| Formula | Symmetry | Case | Method | Remark | Result |
|---|---|---|---|---|---|
| delafossite CuCoO2 | R-3m | at 600 K | r2SCAN+U | - | κph 47 W/mK; phonon thermal conductivity of the isotopically pure crystal 48 W/mK; lattice contribution to the thermal conductivity with 100 nm grains 27 W/mK; lattice contribution to the thermal diffusivity 12 mm²/s; constant-volume heat capacity 3.82 MJ/(m³ K); anharmonic phonon linewidth as a percentage of phonon frequency (weighted by heat capacity) 4.5 |
| A15 Mo₃Pt | Pm3̄n, No. 223 | - | r2SCAN | without LO-TO splitting | highest Γ-point phonon frequency 232 cm^-1 |
| Tl2AlF5 | Cmcm | electrons | HSE06+SOC | - | Seebeck coefficient α for a doping density of 1e+18/cm³ at 900 K -646 μV K⁻¹; Seebeck coefficient α for a doping density of 1e+19/cm³ at 900 K -448 μV K⁻¹; Seebeck coefficient α for a doping density of 1e+20/cm³ at 900 K -255 μV K⁻¹; Seebeck coefficient α for a doping density of 1e+21/cm³ at 900 K -91 μV K⁻¹ |
| Tl2SnO3 | Pnma | holes | r2SCAN+SOC | - | Seebeck coefficient α for a doping density of 1e+18/cm³ at 900 K 676 μV K⁻¹; Seebeck coefficient α for a doping density of 1e+19/cm³ at 900 K 479 μV K⁻¹; Seebeck coefficient α for a doping density of 1e+20/cm³ at 900 K 281 μV K⁻¹; Seebeck coefficient α for a doping density of 1e+21/cm³ at 900 K 90 μV K⁻¹ |
| Ni₂MnPtO₈ | P2/m, No. 10 | - | r2SCAN+U | - | root mean square displacement (RMSD) of Pt along the crystallographic a axis at 298 K 0.058 angstrom; r.m.s. amplitude of vibration of platinum parallel to the b axis at 298 K 0.047 angstrom; r.m.s. amplitude of thermal vibration of Pt along the c-axis at T = 298 K 0.058 angstrom; root mean square displacement (RMSD) of O along the crystallographic a axis at 298 K 0.085 angstrom; r.m.s. amplitude of vibration of oxygen parallel to the b axis at 298 K 0.065 angstrom; r.m.s. amplitude of thermal vibration of O along the c-axis at T = 298 K 0.082 angstrom |
| InAsO₃ | R3m, No. 160 | valence-band holes | r2SCAN+SOC | - | Seebeck coefficient α for a doping density of 1e+18/cm³ at 900 K 864 μV K⁻¹; Seebeck coefficient α for a doping density of 1e+19/cm³ at 900 K 666 μV K⁻¹; Seebeck coefficient α for a doping density of 1e+20/cm³ at 900 K 469 μV K⁻¹; Seebeck coefficient α for a doping density of 1e+21/cm³ at 900 K 276 μV K⁻¹ |
| TlBr2 | Pnna | - | r2SCAN and r2SCAN+rVV10 | - | static εr 11.0 |
| calcite-type GaBO₃ | - | conduction-band electrons | r2SCAN+SOC | - | Seebeck coefficient α for a doping density of 1e+18/cm³ at 900 K -585 μV K⁻¹; Seebeck coefficient α for a doping density of 1e+19/cm³ at 900 K -387 μV K⁻¹; Seebeck coefficient α for a doping density of 1e+20/cm³ at 900 K -199 μV K⁻¹; Seebeck coefficient α for a doping density of 1e+21/cm³ at 900 K -62 μV K⁻¹ |